| Crystal | Symmetry | System | Method | Result | experimental value |
|---|---|---|---|---|---|
| B-vanadium pentoxide | - | silver substituting for vanadium, 1 out of 8 | r²SCAN | theoretical widest band gap in the vicinity of the Fermi level 0.835 eV; theoretical energy gap between occupied and unoccupied states 0.400 eV | undoped V2O5 (Pmmn): band gap = 2.1 eV |
| MgNbRuIr | F-43m | neutral Ru vacancy, 32-atom cell, from the pure elements | PET-OMAD-S (machine-learned potential) | E_f 1.64 eV | - |